DFT results

formula  system  method  remark  result
F/H-terminated AlN(101̄0) (one F per surface Al, one H per surface N)  etch step *Al + *NH2 + HCl(g) → *Al-Cl + NH3(g) (HCl turning NH2 into NH3; once the site has reacted with 1 HCl), 0.93 nm² surface cell  r2SCAN+rVV10  not checked against measurements; includes a rearrangement after desorption; includes the relief of any strain from the step before  E_des of the gaseous product -0.08 eV
AlF₃  recoiling Al atom, α-AlF₃, 6 F neighbours, 176-atom supercell at 0 K, PKA direction [-0.28 1 -0.72 -0.28], 24° from the closest bond direction, impact parameter 0.8 Å with the F atom 1.6 Å ahead, single trajectory at E_PKA = 74 eV  r2SCAN molecular dynamics  -  PKA kinetic energy at t = 35.96 fs 0.67 eV; PKA kinetic energy at t = 54.44 fs 0.62 eV; PKA kinetic energy at t = 80.94 fs 1.86 eV; PKA kinetic energy at t = 120.56 fs 0.46 eV; PKA kinetic energy at t = 180.64 fs 0.69 eV; PKA kinetic energy at t = 270.37 fs 0.15 eV